Simulation summary

Within the RPA on the volume (on r2SCAN's orbitals), orthorhombic MgGaF5 (C2221, No. 20) is found to have a RPA atomic volume of 10.96 Å^3/atom.
Ti4MoCo (Cmmm) was studied in r²SCAN, where its net magnetic moment μ equals 0.53 μ_B/atom.
monoclinic Al2Se3(130) (Cc, No. 9) was studied in r²SCAN, where its surface formation energy equals 0.49 J/m².
Within HSEsol, triclinic CuV2O6 (P-1, No. 2) is found to have a calculated band gap Eg of 3.37 eV.
Within HSE, monoclinic In2Cr3O8 (C2/m, No. 12) is found to have a calculated lowest direct bandgap of 0.97 eV, a density of 5.92 g/cm^3 and a formation energy ΔEcp relative to the most competing phases of 41 meV atom⁻¹.
spinel CoRh2O4 was studied in HSE, where its net magnetic moment μ equals 0.00 μ_B/atom.
Within r²SCAN, tetragonal In2GeS(110) (I-42d, No. 122) is found to have an ionization potential of 5.00 eV.
rhombohedral Cr2Se3 (R-3, No. 148) was studied in r²SCAN, where its ΔEf equals -0.83 eV/atom. In the lab, Cr2Se3 (γ) shows a formation enthalpy of -246.7 kJ/mol (298 K).